First-principles data

the reaction SiHCl* → SiH* + Cl* on Cu(111)
functional: r2SCAN+rVV10//rev-vdW-DF2
remark: the same calculation in rev-vdW-DF2 missed its lab check
transition-state energy relative to the adsorbed reactant: 0.19 eV

gas-phase reaction BMe2(NHEt) → BMe2(NH2) + C2H4
functional: transition-state theory on CCSD(T)//PBE0-D3(BJ)
remark: not checked against measurements
log10 of the high-pressure-limit unimolecular rate constant k∞ in s⁻¹ at 200 °C: -26.2
log10 of the high-pressure-limit unimolecular rate constant k∞ in s⁻¹ at 300 °C: -19.3
log10 of the high-pressure-limit unimolecular rate constant k∞ in s⁻¹ at 400 °C: -14.4

gas-phase oxidative-addition pathway from Ir(CH2CHCH2)(CO)2 + SiH2Cl2 to IrH(CH2CHCH2)(SiHCl2)(CO)2
functional: transition-state theory with Eckart tunneling on ωB97M-V//ωB97X-D3(BJ)
remark: this method missed its lab check on rates; overstated, as the saddle lies below the reactants; may be far slower at low pressure
log₁₀ of the rate coefficient in cm³ molecule⁻¹ s⁻¹ at 100 °C in the high-pressure limit: -14.9
log₁₀ of the rate coefficient in cm³ molecule⁻¹ s⁻¹ at 200 °C in the high-pressure limit: -15.0
log₁₀ of the rate coefficient in cm³ molecule⁻¹ s⁻¹ at 300 °C in the high-pressure limit: -15.0
log₁₀ of the rate coefficient in cm³ molecule⁻¹ s⁻¹ at 400 °C in the high-pressure limit: -15.0

gas-phase negative ion formation via e⁻ + ZrHCl → ZrCl + H⁻
functional: CCSD(T)//ωB97X-D3(BJ)
remark: not checked against measurements; a ground state's spin is unsure
thermodynamic threshold energy at 0 K: 2.45 eV

one added water molecule (whole or as two hydroxyls) in amorphous In-Ga-Zn oxide (In:Ga:Zn = 3:1:1), at a site beside a void where it rests at charge 0 as two hydroxyls, with O bonded to In at 2.20 Å, In at 2.21 Å, In at 2.42 Å, and O bonded to Ga at 1.88 Å, In at 2.16 Å, Fermi level at the conduction band minimum, against water vapour
functional: r2SCAN
remark: a learned potential made the glass; not checked against measurements, and a related check on crystals missed; without dispersion; one site in one model
defect formation energy, q = 0: -1.24 eV

loss of Cl⁻ from gaseous CrCl2⁻ to give CrCl
functional: ωB97M-V//ωB97X-D3(BJ)
remark: not checked against measurements
dissociation energy D_0: 2.76 eV

surface step SiI3OC(CH3)(CHC(CH3)(O))* → SiI2OC(CH3)(CHC(CH3)(O))* + I* on the Si-terminated CoSi2(111) surface
functional: RPBE//rev-vdW-DF2
transition-state energy referenced to the vapour-phase reactant: 1.23 eV

amorphous ternary oxide containing indium and zinc in a mole ratio of 1 to 1, O atom (bonded to 3 In and 1 Zn; 3.58 Å from the defect) at interstitial H (charge +1; as a hydroxyl; nearest metals Zn at 2.5 Å, Zn at 2.6 Å, Zn at 2.6 Å, Zn at 2.7 Å and Zn at 2.7 Å)
functional: LAK on r2SCAN geometries
remark: such values missed their lab check; a learned potential made the glass; the structure isn't a minimum in HSE06; includes a lasting rearrangement of the glass
¹⁷O quadrupole coupling constant (C_Q): 1.57 MHz